First-principles data

Within DFT-r2SCAN, Ce2Ni2Zn in Immm is found to have an electrons per atom (filled shells, Zn 3d) of 9.9 and a band centre from the Fermi level (filled shells, Zn 3d) of -7.20 eV.
Within r²SCAN+U, Ca2CrHfO6 in P21/c, No. 14 is found to have an electrons per atom (filled shells, Cr 3d) of 3.9, a band centre from the valence band top (filled shells, Cr 3d) of -3.13 eV, an electrons per atom (filled shells, Hf 5d) of 1.8, a band centre from the valence band top (filled shells, Hf 5d) of -3.61 eV, an electrons per atom (filled shells, O 2p) of 5.1 and a band centre from the valence band top (filled shells, O 2p) of -2.64 eV.
Sr2MnCrO6 in Fm-3m was studied in r²SCAN+U, where its electrons per atom (filled shells, Mn 3d) equals 4.8, its band centre from the Fermi level (filled shells, Mn 3d) equals -4.60 eV, its electrons per atom (filled shells, Cr 3d) equals 4.0, its band centre from the Fermi level (filled shells, Cr 3d) equals -3.42 eV, its electrons per atom (filled shells, O 2p) equals 5.1 and its band centre from the Fermi level (filled shells, O 2p) equals -2.98 eV.
Within DFT-r2SCAN, Ag2CuTe2S6 in C2/m, No. 12 is found to have an electrons per atom (filled shells, Te 5p) of 3.0, an electrons per atom (filled shells, S 3p) of 4.7 and a band centre from the Fermi level (filled shells, S 3p) of -3.36 eV.
Cs2MnSnS4 in Fddd, No. 70 was studied in r²SCAN+rVV10, where its electrons per atom (filled shells, Cs 5p) equals 6.0, its band centre from the valence band top (filled shells, Cs 5p) equals -8.06 eV, its electrons per atom (filled shells, Mn 3d) equals 5.3, its band centre from the valence band top (filled shells, Mn 3d) equals -2.21 eV, its electrons per atom (filled shells, Sn 5s) equals 1.2 and its band centre from the valence band top (filled shells, Sn 5s) equals -8.52 eV.
Within DFT-r2SCAN, Sr2LaPd4Ge4 in Immm is found to have an electrons per atom (filled shells, Ge 4s) of 1.5, a band centre from the Fermi level (filled shells, Ge 4s) of -8.74 eV, an electrons per atom (filled shells, Ge 4p) of 3.1 and a band centre from the Fermi level (filled shells, Ge 4p) of -2.74 eV.
Within DFT-r2SCAN, BaRh2InGa in P4/nmm, No. 129 is found to have an electrons per atom (filled shells, In 5p) of 2.0, a band centre from the Fermi level (filled shells, In 5p) of -3.17 eV, an electrons per atom (filled shells, Ga 4s) of 1.3, a band centre from the Fermi level (filled shells, Ga 4s) of -6.49 eV, an electrons per atom (filled shells, Ga 4p) of 2.2 and a band centre from the Fermi level (filled shells, Ga 4p) of -2.48 eV.
Within DFT-r2SCAN, AgMn2S4 in Fd-3m, No. 227 is found to have an electrons per atom (filled shells, Ag 4d) of 9.7, a band centre from the Fermi level (filled shells, Ag 4d) of -4.18 eV, an electrons per atom (filled shells, Mn 3d) of 5.2, a band centre from the Fermi level (filled shells, Mn 3d) of -3.85 eV, an electrons per atom (filled shells, S 3p) of 4.8 and a band centre from the Fermi level (filled shells, S 3p) of -3.77 eV.
Within DFT-r2SCAN, La2Pt4AgSb3 in P-4m2 is found to have an electrons per atom (filled shells, Ag 4d) of 9.8, a band centre from the Fermi level (filled shells, Ag 4d) of -4.86 eV, an electrons per atom (filled shells, Sb 5s) of 1.5, a band centre from the Fermi level (filled shells, Sb 5s) of -10.40 eV, an electrons per atom (filled shells, Sb 5p) of 3.4 and a band centre from the Fermi level (filled shells, Sb 5p) of -4.10 eV.
Within r²SCAN+U, Np2SnF11 in Ibam, No. 72 is found to have an electrons per atom (filled shells, Np 6d) of 1.0, a band centre from the Fermi level (filled shells, Np 6d) of -6.23 eV, an electrons per atom (filled shells, Np 5f) of 3.8, a band centre from the Fermi level (filled shells, Np 5f) of -1.30 eV, an electrons per atom (filled shells, Sn 5s) of 0.6 and a band centre from the Fermi level (filled shells, Sn 5s) of -9.65 eV.
Within DFT-r2SCAN, CeRu2Ge2 in I4/mmm, No. 139 is found to have an electrons per atom (filled shells, Ge 4s) of 1.3, a band centre from the Fermi level (filled shells, Ge 4s) of -9.22 eV, an electrons per atom (filled shells, Ge 4p) of 2.7 and a band centre from the Fermi level (filled shells, Ge 4p) of -3.38 eV.
Within DFT-r2SCAN, BaSrMgAg in F-43m, No. 216 is found to have an electrons per atom (filled shells, Ba 5p) of 6.0, a band centre from the Fermi level (filled shells, Ba 5p) of -14.07 eV, an electrons per atom (filled shells, Ag 4d) of 9.9 and a band centre from the Fermi level (filled shells, Ag 4d) of -4.47 eV.
Within DFT-r2SCAN, HfTa4Mo5 in P4/mmm, No. 123 is found to have an electrons per atom (filled shells, Hf 5d) of 3.0, a band centre from the Fermi level (filled shells, Hf 5d) of -1.67 eV, an electrons per atom (filled shells, Ta 5d) of 3.9, a band centre from the Fermi level (filled shells, Ta 5d) of -2.03 eV, an electrons per atom (filled shells, Mo 4d) of 5.3 and a band centre from the Fermi level (filled shells, Mo 4d) of -1.87 eV.
Ce3UN6 in R-3 was studied in DFT-r2SCAN, where its electrons per atom (filled shells, U 5f) equals 2.6, its band centre from the valence band top (filled shells, U 5f) equals -1.20 eV, its electrons per atom (filled shells, N 2p) equals 3.7 and its band centre from the valence band top (filled shells, N 2p) equals -1.62 eV.
Within r²SCAN+rVV10, Rb3Y2NpSe6 in C2/m, No. 12 is found to have an electrons per atom (filled shells, Se 4p) of 4.9 and a band centre from the valence band top (filled shells, Se 4p) of -2.59 eV.
Within r²SCAN+U, AgV6O15 in P-1, No. 2 is found to have an electrons per atom (filled shells, Ag 4d) of 9.8, a band centre from the Fermi level (filled shells, Ag 4d) of -2.21 eV, an electrons per atom (filled shells, V 3d) of 2.9, a band centre from the Fermi level (filled shells, V 3d) of -5.08 eV, an electrons per atom (filled shells, O 2p) of 4.7 and a band centre from the Fermi level (filled shells, O 2p) of -4.46 eV.